Computed values

compound & symmetry & theory & ρ$_{calc}$ [g/cm^3] & average nearest-neighbor distance ⟨d$_{NN}$⟩ [Å] & lattice parameter a [Å] & lattice constant c [Å] & ⟨d$_{NN}$⟩ (Re site, 6-fold coordination) [Å] \\
\hline
Sn2Re2S7Se & P3m1 & PBE+D3(BJ) & 6.336 & 2.508 & 3.427 & 23.54 & 2.425 \\